| crystal | case | theory | remark | EB(Ge 3d5/2) (adsorbate-free surface E_vac = 0, calibrated to one experimental line) [eV] | Ge 3d5/2 CLS relative to the substrate component [eV] |
|---|---|---|---|---|---|
| clean (100) surface of germanium with p(2×2) ordering of buckled dimers | surface Ge atom (bonded to 3 Ge, and to C of the adsorbate; 0.5 Å below the adsorbate-free surface's top heavy atom) beside intact adsorbed RuCp2, coverage 0.78 per nm² | PBEsol ΔSCF on r2SCAN+rVV10 geometries | its lab check passed, but had no case like this; partly dissociated, with a bond stretched by over 18%; a 3p hole stands in for the 3d one | 33.77 | -0.06 |